Computed values

Task: estimate the r2SCAN meta-GGA result for an O atom (bonded to 2 Ga and 1 Zn; 3.57 Å from the defect) at interstitial H (charge -1; as a hydroxyl; nearest metals Ga at 2.4 Å, Ga at 2.4 Å, Ga at 2.4 Å, Ga at 2.5 Å and Ga at 2.8 Å) in amorphous multicomponent oxide with In, Ga and Zn cations in a mole ratio of 1:4:1 (remark: not checked against measurements; a learned potential made the glass; it may ionize in a larger cell; metals trap two of the electrons, and in HSE06 such forms are almost never as stable as charge +1; without the cell's charged background, about 0.2 eV higher per unit of positive charge; with the core hole its sign may differ).
Answer: initial-state O 1s core-level shift (CLS) from the mean O binding energy in the defect-free film -0.35 eV and O 1s binding energy shift without final-state effects, relative to the same atom in the absence of the defect 0.05 eV

Q: What does r²SCAN+rVV10 give for the etch step SF4(g) → F (on 1 Hf) + SF3 (on 2 Hf and 1 O) (SF4 breaking its S-F bond) on pristine monoclinic HfO2(-111) (A = 1.31 nm² per surface cell) (remark: not checked against measurements)?
A: The reaction energy from the separated reactants to the product is -3.08 eV.

Task: estimate the CCSD(T)//ωB97X-D3(BJ) result for the gas-phase EI fragmentation pathway CH2FCF3 + e⁻ → CF3CHF + H⁺ + 2e⁻ (parent molecule: 1,1,1,2-tetrafluoroethane).
Answer: thermochemical threshold Eth(0 K) 17.95 eV

Task: estimate the rev-vdW-DF2 result for cleavage of adsorbed OH into coadsorbed H and O on an Mo(110) surface with a preexisting O coverage of 8.0 nm⁻² (lateral cell area: 1.12 nm²) (remark: the layer rearranges into a higher form than its reference, and a lower one may exist).
Answer: oxygen-hydrogen distance in the activated complex (bond being broken) 1.27 Å, TS imaginary mode frequency with a frozen slab (absolute value) 1467 cm^-1, q_ads(TS), net Bader charge -0.85 e and ΔZPE‡ (forward) -0.16 eV